{"compound": "Rb2CoS2", "space_group": "Ibam", "method": "r²SCAN+rVV10", "√⟨u_a²⟩ of Rb at 298 K [Å]": 0.150, "u_rms(Rb) along b at 298 K [Å]": 0.155, "298 K rms displacement ⟨u_c²⟩^(1/2) of rubidium atoms [Å]": 0.144, "√⟨u_a²⟩ of Co at 298 K [Å]": 0.123, "u_rms(Co) along b at 298 K [Å]": 0.132, "298 K rms displacement ⟨u_c²⟩^(1/2) of cobalt atoms [Å]": 0.116}
{"compound": "ferrobustamite (Ca5FeSi6O18)", "method": "r²SCAN+U", "√⟨u_a²⟩ of Ca at 298 K [Å]": 0.077, "u_rms(Ca) along b at 298 K [Å]": 0.085, "298 K rms displacement ⟨u_c²⟩^(1/2) of calcium atoms [Å]": 0.082, "√⟨u_a²⟩ of Fe at 298 K [Å]": 0.073, "u_rms(Fe) along b at 298 K [Å]": 0.080, "298 K rms displacement ⟨u_c²⟩^(1/2) of iron atoms [Å]": 0.081}
{"compound": "PdSnSe3", "space_group": "C2/m", "method": "r²SCAN+rVV10", "√⟨u_a²⟩ of Se at 298 K [Å]": 0.158, "u_rms(Se) along b at 298 K [Å]": 0.101, "298 K rms displacement ⟨u_c²⟩^(1/2) of selenium atoms [Å]": 0.124}
{"compound": "Na2CdCl4", "space_group": "Pbam", "method": "r²SCAN", "√⟨u_a²⟩ of Na at 298 K [Å]": 0.155, "u_rms(Na) along b at 298 K [Å]": 0.211, "298 K rms displacement ⟨u_c²⟩^(1/2) of sodium atoms [Å]": 0.150, "√⟨u_a²⟩ of Cd at 298 K [Å]": 0.140, "u_rms(Cd) along b at 298 K [Å]": 0.130, "298 K rms displacement ⟨u_c²⟩^(1/2) of cadmium atoms [Å]": 0.123}
{"compound": "Ca2ZnO3", "space_group": "Cmc21", "method": "r²SCAN", "√⟨u_a²⟩ of Ca at 298 K [Å]": 0.088, "u_rms(Ca) along b at 298 K [Å]": 0.094, "298 K rms displacement ⟨u_c²⟩^(1/2) of calcium atoms [Å]": 0.079, "√⟨u_a²⟩ of Zn at 298 K [Å]": 0.090, "u_rms(Zn) along b at 298 K [Å]": 0.084, "298 K rms displacement ⟨u_c²⟩^(1/2) of zinc atoms [Å]": 0.090}
{"compound": "Ba2CuTeO6", "space_group": "I4/mmm", "method": "r²SCAN", "298 K rms displacement ⟨u_c²⟩^(1/2) of barium atoms [Å]": 0.083, "square root of the mean-square displacement (MSD) of Ba along an axis normal to c at 298 K [Å]": 0.073, "298 K rms displacement ⟨u_c²⟩^(1/2) of copper atoms [Å]": 0.099, "square root of the mean-square displacement (MSD) of Cu along an axis normal to c at 298 K [Å]": 0.063, "298 K rms displacement ⟨u_c²⟩^(1/2) of tellurium atoms [Å]": 0.061, "square root of the mean-square displacement (MSD) of Te along an axis normal to c at 298 K [Å]": 0.054}
{"compound": "CeSiBO5", "space_group": "P3_1", "method": "r²SCAN+U", "298 K rms displacement ⟨u_c²⟩^(1/2) of oxygen atoms [Å]": 0.078, "square root of the mean-square displacement (MSD) of O along an axis normal to c at 298 K [Å]": 0.085}
{"compound": "Sr2YCu2AlO7", "space_group": "Ima2", "method": "r²SCAN", "√⟨u_a²⟩ of O at 298 K [Å]": 0.095, "u_rms(O) along b at 298 K [Å]": 0.089, "298 K rms displacement ⟨u_c²⟩^(1/2) of oxygen atoms [Å]": 0.087}
{"compound": "ordered Hf0.5Zr0.5Se0.5S2.5", "space_group": "Pm", "method": "r²SCAN+rVV10", "√⟨u_a²⟩ of Se at 298 K [Å]": 0.101, "u_rms(Se) along b at 298 K [Å]": 0.098, "298 K rms displacement ⟨u_c²⟩^(1/2) of selenium atoms [Å]": 0.102, "√⟨u_a²⟩ of S at 298 K [Å]": 0.091, "u_rms(S) along b at 298 K [Å]": 0.095, "298 K rms displacement ⟨u_c²⟩^(1/2) of sulfur atoms [Å]": 0.099}
{"compound": "Cd3TeSe2", "space_group": "Fdd2", "method": "r²SCAN+rVV10", "√⟨u_a²⟩ of Cd at 298 K [Å]": 0.157, "u_rms(Cd) along b at 298 K [Å]": 0.152, "298 K rms displacement ⟨u_c²⟩^(1/2) of cadmium atoms [Å]": 0.153, "√⟨u_a²⟩ of Te at 298 K [Å]": 0.139, "u_rms(Te) along b at 298 K [Å]": 0.134, "298 K rms displacement ⟨u_c²⟩^(1/2) of tellurium atoms [Å]": 0.135}
{"compound": "Bi2Se3", "space_group": "P-3m1", "method": "r²SCAN+rVV10", "298 K rms displacement ⟨u_c²⟩^(1/2) of bismuth atoms [Å]": 0.129, "square root of the mean-square displacement (MSD) of Bi along an axis normal to c at 298 K [Å]": 0.102, "298 K rms displacement ⟨u_c²⟩^(1/2) of selenium atoms [Å]": 0.114, "square root of the mean-square displacement (MSD) of Se along an axis normal to c at 298 K [Å]": 0.101}
{"compound": "K2Mg(SeO3)2", "space_group": "R-3m", "method": "r²SCAN", "298 K rms displacement ⟨u_c²⟩^(1/2) of oxygen atoms [Å]": 0.116, "square root of the mean-square displacement (MSD) of O along an axis normal to c at 298 K [Å]": 0.113}
{"compound": "ErMn2O5", "space_group": "Pbam", "method": "r²SCAN+U", "√⟨u_a²⟩ of O at 298 K [Å]": 0.076, "u_rms(O) along b at 298 K [Å]": 0.071, "298 K rms displacement ⟨u_c²⟩^(1/2) of oxygen atoms [Å]": 0.064}
{"compound": "Tl2SeO4", "space_group": "Pnma", "method": "r²SCAN", "√⟨u_a²⟩ of O at 298 K [Å]": 0.251, "u_rms(O) along b at 298 K [Å]": 0.229, "298 K rms displacement ⟨u_c²⟩^(1/2) of oxygen atoms [Å]": 0.257}
{"compound": "ZnIn4P4S", "space_group": "R3m", "method": "r²SCAN+rVV10", "298 K rms displacement ⟨u_c²⟩^(1/2) of sulfur atoms [Å]": 0.093, "square root of the mean-square displacement (MSD) of S along an axis normal to c at 298 K [Å]": 0.101}
{"compound": "SrSb", "space_group": "P-62m", "method": "r²SCAN+rVV10", "298 K rms displacement ⟨u_c²⟩^(1/2) of strontium atoms [Å]": 0.109, "square root of the mean-square displacement (MSD) of Sr along an axis normal to c at 298 K [Å]": 0.107, "298 K rms displacement ⟨u_c²⟩^(1/2) of antimony atoms [Å]": 0.102, "square root of the mean-square displacement (MSD) of Sb along an axis normal to c at 298 K [Å]": 0.108}
{"compound": "Ba3CaFe2O9", "space_group": "P6_3/mmc", "method": "r²SCAN+U", "298 K rms displacement ⟨u_c²⟩^(1/2) of oxygen atoms [Å]": 0.091, "square root of the mean-square displacement (MSD) of O along an axis normal to c at 298 K [Å]": 0.092}
{"compound": "Ni2InSbO6", "space_group": "R3", "method": "r²SCAN+U", "298 K rms displacement ⟨u_c²⟩^(1/2) of nickel atoms [Å]": 0.067, "square root of the mean-square displacement (MSD) of Ni along an axis normal to c at 298 K [Å]": 0.063, "298 K rms displacement ⟨u_c²⟩^(1/2) of indium atoms [Å]": 0.065, "square root of the mean-square displacement (MSD) of In along an axis normal to c at 298 K [Å]": 0.060, "298 K rms displacement ⟨u_c²⟩^(1/2) of antimony atoms [Å]": 0.054, "square root of the mean-square displacement (MSD) of Sb along an axis normal to c at 298 K [Å]": 0.052}
{"compound": "Sc3CuO", "space_group": "Cmcm", "method": "r²SCAN", "√⟨u_a²⟩ of O at 298 K [Å]": 0.080, "u_rms(O) along b at 298 K [Å]": 0.082, "298 K rms displacement ⟨u_c²⟩^(1/2) of oxygen atoms [Å]": 0.077}
{"compound": "Cu3AuS2", "space_group": "P1", "method": "r²SCAN", "√⟨u_a²⟩ of S at 298 K [Å]": 0.116, "u_rms(S) along b at 298 K [Å]": 0.129, "298 K rms displacement ⟨u_c²⟩^(1/2) of sulfur atoms [Å]": 0.101}
{"compound": "AlSiS", "space_group": "R-3m", "method": "r²SCAN+rVV10", "298 K rms displacement ⟨u_c²⟩^(1/2) of aluminum atoms [Å]": 0.104, "square root of the mean-square displacement (MSD) of Al along an axis normal to c at 298 K [Å]": 0.093, "298 K rms displacement ⟨u_c²⟩^(1/2) of silicon atoms [Å]": 0.101, "square root of the mean-square displacement (MSD) of Si along an axis normal to c at 298 K [Å]": 0.088, "298 K rms displacement ⟨u_c²⟩^(1/2) of sulfur atoms [Å]": 0.109, "square root of the mean-square displacement (MSD) of S along an axis normal to c at 298 K [Å]": 0.089}
{"compound": "BiCuZrS4", "space_group": "Imma", "method": "r²SCAN", "√⟨u_a²⟩ of Bi at 298 K [Å]": 0.112, "u_rms(Bi) along b at 298 K [Å]": 0.096, "298 K rms displacement ⟨u_c²⟩^(1/2) of bismuth atoms [Å]": 0.101, "√⟨u_a²⟩ of Cu at 298 K [Å]": 0.115, "u_rms(Cu) along b at 298 K [Å]": 0.144, "298 K rms displacement ⟨u_c²⟩^(1/2) of copper atoms [Å]": 0.116}
{"compound": "monoclinic LiErO2", "method": "r²SCAN", "√⟨u_a²⟩ of Li at 298 K [Å]": 0.154, "u_rms(Li) along b at 298 K [Å]": 0.104, "298 K rms displacement ⟨u_c²⟩^(1/2) of lithium atoms [Å]": 0.178, "√⟨u_a²⟩ of Er at 298 K [Å]": 0.066, "u_rms(Er) along b at 298 K [Å]": 0.064, "298 K rms displacement ⟨u_c²⟩^(1/2) of erbium atoms [Å]": 0.066}
{"compound": "Mg2OSe", "space_group": "Pmmn", "method": "r²SCAN", "√⟨u_a²⟩ of Se at 298 K [Å]": 0.078, "u_rms(Se) along b at 298 K [Å]": 0.080, "298 K rms displacement ⟨u_c²⟩^(1/2) of selenium atoms [Å]": 0.083}
{"compound": "Rb3TlIn2O6", "space_group": "C2/m", "method": "r²SCAN", "√⟨u_a²⟩ of Rb at 298 K [Å]": 0.101, "u_rms(Rb) along b at 298 K [Å]": 0.101, "298 K rms displacement ⟨u_c²⟩^(1/2) of rubidium atoms [Å]": 0.102, "√⟨u_a²⟩ of Tl at 298 K [Å]": 0.068, "u_rms(Tl) along b at 298 K [Å]": 0.068, "298 K rms displacement ⟨u_c²⟩^(1/2) of thallium atoms [Å]": 0.082}
{"compound": "SrMg14FeO16", "space_group": "Pmmm", "method": "r²SCAN+U", "√⟨u_a²⟩ of Sr at 298 K [Å]": 0.050, "u_rms(Sr) along b at 298 K [Å]": 0.068, "298 K rms displacement ⟨u_c²⟩^(1/2) of strontium atoms [Å]": 0.080, "√⟨u_a²⟩ of Mg at 298 K [Å]": 0.073, "u_rms(Mg) along b at 298 K [Å]": 0.069, "298 K rms displacement ⟨u_c²⟩^(1/2) of magnesium atoms [Å]": 0.070}
{"compound": "Cs2Pd3S4", "space_group": "Fmmm", "method": "r²SCAN+rVV10", "√⟨u_a²⟩ of Cs at 298 K [Å]": 0.142, "u_rms(Cs) along b at 298 K [Å]": 0.144, "298 K rms displacement ⟨u_c²⟩^(1/2) of cesium atoms [Å]": 0.148, "√⟨u_a²⟩ of Pd at 298 K [Å]": 0.107, "u_rms(Pd) along b at 298 K [Å]": 0.100, "298 K rms displacement ⟨u_c²⟩^(1/2) of palladium atoms [Å]": 0.130}
{"compound": "γ-Nb4N3", "method": "r²SCAN", "298 K rms displacement ⟨u_c²⟩^(1/2) of niobium atoms [Å]": 0.063, "square root of the mean-square displacement (MSD) of Nb along an axis normal to c at 298 K [Å]": 0.058, "298 K rms displacement ⟨u_c²⟩^(1/2) of nitrogen atoms [Å]": 0.067, "square root of the mean-square displacement (MSD) of N along an axis normal to c at 298 K [Å]": 0.062}
{"compound": "Gd2GeI2", "space_group": "P-3m1", "method": "r²SCAN+rVV10", "298 K rms displacement ⟨u_c²⟩^(1/2) of gadolinium atoms [Å]": 0.099, "square root of the mean-square displacement (MSD) of Gd along an axis normal to c at 298 K [Å]": 0.092, "298 K rms displacement ⟨u_c²⟩^(1/2) of germanium atoms [Å]": 0.097, "square root of the mean-square displacement (MSD) of Ge along an axis normal to c at 298 K [Å]": 0.089, "298 K rms displacement ⟨u_c²⟩^(1/2) of iodine atoms [Å]": 0.107, "square root of the mean-square displacement (MSD) of I along an axis normal to c at 298 K [Å]": 0.117}
{"compound": "CrTeSe4", "space_group": "C2/m", "method": "r²SCAN+rVV10", "√⟨u_a²⟩ of Se at 298 K [Å]": 0.109, "u_rms(Se) along b at 298 K [Å]": 0.092, "298 K rms displacement ⟨u_c²⟩^(1/2) of selenium atoms [Å]": 0.099}
{"compound": "hexagonal Laves phase FeBe2", "method": "r²SCAN", "298 K rms displacement ⟨u_c²⟩^(1/2) of iron atoms [Å]": 0.054, "square root of the mean-square displacement (MSD) of Fe along an axis normal to c at 298 K [Å]": 0.056, "298 K rms displacement ⟨u_c²⟩^(1/2) of beryllium atoms [Å]": 0.071, "square root of the mean-square displacement (MSD) of Be along an axis normal to c at 298 K [Å]": 0.071}
{"compound": "CoGa2TiO6", "space_group": "R3", "method": "r²SCAN+U", "298 K rms displacement ⟨u_c²⟩^(1/2) of oxygen atoms [Å]": 0.076, "square root of the mean-square displacement (MSD) of O along an axis normal to c at 298 K [Å]": 0.068}